[HSE06] 3C-SiC [F-43m], Ge on Si's site next to a vacancy of Si, in the lowest form on its migration path (remark: not checked against measurements): relaxation volume (charge 0) = -6.5 Å³